First-principles data

A (010) slab of monoclinic AlAg2Mn2S6 (C2/m) (5.1 Å slab) was studied in GGA-PBEsol, where its surface energy equals 0.7 J/m2. A (110) slab of monoclinic Sn3AuNi (P21/c) (9.2 Å slab) was studied in HSE (remark: doubtful: it includes the strain energy of another functional's geometry), where its surface energy equals 0.5 J/m2.